{"compound": "RbNaFeCl₄", "space_group": "P2₁", "method": "r2SCAN+U+rVV10 shifted to the HSE06 gap", "refractive index at 12° from [001] at a wavelength of 589 nm": 1.67, "b-axis refractive index at 589 nm": 1.68, "principal refractive index at 589 nm (30° from a)": 1.68}
{"compound": "Rb4Ce3BiS8", "space_group": "R-3m", "method": "r2SCAN+rVV10 shifted to the HSE06 gap", "real part of the refractive index at 589 nm with the electric field perpendicular to c": 2.17, "refractive index at 589 nm for light polarized along c": 2.05}